Computed values

MS-PBEl predicts that a neutral La vacancy (next to 5 P and 1 Sb) in La5P4Sb (C2/m) (30-atom cell, from the pure elements) (remark: doubtful: it includes the strain energy of another functional's geometry) has a formation energy of 6.84 eV.
r2SCAN+SOC predicts that a neutral Mo vacancy (site 1 of 5) in TaWMo14 (P4/mmm) (32-atom cell, from the pure elements) (remark: doubtful: it includes the strain energy of another functional's geometry) has a formation energy of 3.59 eV.
PET-OMat-S (machine-learned potential) gives a neutral ruthenium-on-cobalt antisite defect (next to 9 Co and 3 Ru) in RuCo2Ni (P3m1, no. 156) (36 atoms per supercell, pure elements as reference) a formation energy of 0.19 eV.
SevenNet-l3i5 (machine-learned potential) gives the neutral oxygen interstitial in IrRh8 (I4/mmm, no. 139) (27-atom supercell, Ir-rich conditions) a formation energy of 0.89 eV.
DFT-r2SCAN gives neutral interstitial sulfur in FeSeS (P21/c, no. 14) (24 atoms per supercell, pure elements as reference) a formation energy of 5.14 eV.
r2SCAN+D3(BJ) gives a neutral aluminum-on-gallium antisite defect (site 2 of 3) in Cu4Ga3AlO8 (P2/m, no. 10) (32 atoms per supercell, pure elements as reference) a formation energy of -3.03 eV.
DFT-HSE06 predicts that neutral interstitial cadmium in CdHgZn6Se8 (P-42m, no. 111) (32 atoms per supercell, pure elements as reference) (remark: doubtful: it includes the strain energy of another functional's geometry) has a formation energy of 2.55 eV.
DFT-PBEsol gives a neutral silicon vacancy in Pt5AlSi (P4/mmm, no. 123) (28 atoms per supercell, pure elements as reference) a formation energy of 4.61 eV.
AM05 predicts that a neutral C vacancy (site 2 of 3) in GeSi5C5Sn (P2) (24-atom cell, from the pure elements) (remark: doubtful: it includes the strain energy of another functional's geometry) has a formation energy of 1.04 eV.
DFT (LDA) predicts that the neutral lithium interstitial in NbVI6 (P-31m, no. 162) (24 atoms per supercell, pure elements as reference) (remark: doubtful: it includes the strain energy of another functional's geometry) has a formation energy of -1.54 eV.
r2SCAN+rVV10 predicts that a neutral hafnium vacancy in half-Heusler HfRhAs (F-43m, no. 216) (24 atoms per supercell, pure elements as reference) (remark: doubtful: it includes the strain energy of another functional's geometry) has a formation energy of 4.82 eV.
TM gives a neutral gallium-on-indium antisite defect in InGa3Se4 (Pmm2, no. 25) (32 atoms per supercell, pure elements as reference) (remark: doubtful: it includes the strain energy of another functional's geometry) a formation energy of -0.08 eV.
vdW-DF predicts that a neutral bromine vacancy (site 3 of 3) in K2Li3Br5 (C2/m, no. 12) (30 atoms per supercell, pure elements as reference) (remark: doubtful: it includes the strain energy of another functional's geometry) has a formation energy of 5.11 eV.
r2SCAN+D3(BJ) gives a neutral Al-on-Se antisite (site 3 of 8) in InGa2AlSe4 (P3m1) (48-atom cell, from the pure elements) a formation energy of 3.73 eV.
SevenNet-0 (machine-learned potential) predicts that a neutral Fe vacancy (site 1 of 4) in Ti3Fe8Al (P3m1) (36-atom cell, from the pure elements) has a formation energy of 1.62 eV.
DFT-PBEsol predicts that a neutral selenium vacancy (next to 1 Y) in CaYSe2F (P4/nmm, no. 129) (30 atoms per supercell, pure elements as reference) has a formation energy of 2.05 eV.
DFT-PBEsol gives a neutral aluminum-on-nickel antisite defect in NiCu2Al4 (I4/mmm, no. 139) (28 atoms per supercell, pure elements as reference) a formation energy of 2.40 eV.
DFT-r2SCAN predicts that a neutral tantalum vacancy in TaRu3B (Pm-3m, no. 221) (35 atoms per supercell, pure elements as reference) has a formation energy of 4.57 eV.
DFT-HSE06 gives a neutral In vacancy in InSnI3 (R-3) (30-atom cell, from the pure elements) (remark: doubtful: it includes the strain energy of another functional's geometry) a formation energy of 0.95 eV.
DFT-PBEsol predicts that a neutral yttrium vacancy in YScSe2 (R3m, no. 160) (28 atoms per supercell, pure elements as reference) has a formation energy of 1.78 eV.
DFT-r2SCAN gives a neutral titanium vacancy in TiRuSi (Pnma, no. 62) (24 atoms per supercell, pure elements as reference) a formation energy of 4.04 eV.
mBEEF predicts that a neutral aluminum vacancy (site 2 of 4) in AgAl7 (R-3m, no. 166) (32-atom supercell, Ag-rich conditions) (remark: doubtful: it includes the strain energy of another functional's geometry) has a formation energy of 0.78 eV.
rMS-RPBEl gives a neutral copper vacancy (site 1 of 2) in NiCu2Al (I-4m2, no. 119) (32 atoms per supercell, pure elements as reference) (remark: doubtful: it includes the strain energy of another functional's geometry) a formation energy of 1.20 eV.
DFT-HSE06 gives a neutral oxygen vacancy (site 1 of 3) in Ti4CO5 (P-1, no. 2) (30 atoms per supercell, pure elements as reference) (remark: doubtful: it includes the strain energy of another functional's geometry) a formation energy of 5.16 eV.
SevenNet-l3i5 (machine-learned potential) predicts that neutral interstitial aluminum in CaAlAsO (P63mc, no. 186) (32 atoms per supercell, pure elements as reference) has a formation energy of 2.82 eV.
DFT-PBEsol gives a neutral nitrogen vacancy (next to 3 Al and 1 Ga) in GaAl6BN8 (F-43m, no. 216) (32 atoms per supercell, pure elements as reference) a formation energy of 4.84 eV.
r2SCAN+SOC gives a neutral gold-on-vanadium antisite defect in V6IrAu (Pm-3, no. 200) (32 atoms per supercell, pure elements as reference) a formation energy of 0.98 eV.
PET-OMat-S (machine-learned potential) gives a neutral carbon vacancy in Ni6In2C (Fm-3m, no. 225) (36 atoms per supercell, pure elements as reference) a formation energy of 0.53 eV.
mBEEF gives a neutral antimony vacancy (site 2 of 3) in In4Ga2As3Sb3 (P3m1, no. 156) (36 atoms per supercell, pure elements as reference) (remark: doubtful: it includes the strain energy of another functional's geometry) a formation energy of 2.01 eV.
DFT-r2SCAN gives a neutral copper vacancy (site 1 of 2) in Y5ScCu4 (P4/mmm, no. 123) (40 atoms per supercell, pure elements as reference) a formation energy of 1.09 eV.
PET-OMAD-S (machine-learned potential) gives a neutral indium-on-ruthenium antisite defect (next to 6 Ru and 8 Ta) in Ta2Ru3In (P4/mmm, no. 123) (24 atoms per supercell, pure elements as reference) a formation energy of 2.66 eV.
PET-OMAD-S (machine-learned potential) gives neutral interstitial iridium in Y3Sc3IrTe2 (P31m, no. 157) (27 atoms per supercell, pure elements as reference) a formation energy of 0.08 eV.